Calculated properties

[PET-MAD-S 1.6 (machine-learned potential)] Sc4LiCu2Zn (R-3m): G_VRH = 41.24 GPa, isotropic Young's modulus in the Voigt–Reuss–Hill (VRH) scheme = 105.4 GPa, second-order elastic constant C11 = 138.7 GPa, second-order elastic constant C12 = 52.26 GPa, second-order elastic constant C13 = 46.40 GPa, second-order elastic constant C33 = 143.4 GPa
[hybrid DFT (HSE06)] PtIrCu2Al2 (Fmm2): E_form = -0.20 eV/atom
[EAM (force field)] CoPtAl6 (R3m) (remark: doubtful: it relaxed to a cell whose proportions differ from the given one's by over 8%; without LO-TO splitting): highest Γ-point phonon frequency = 296 cm-1
[MACE-MPA-0 (machine-learned potential)] LaAu2ZnPb (P4/nmm): E_form = -0.47 eV/atom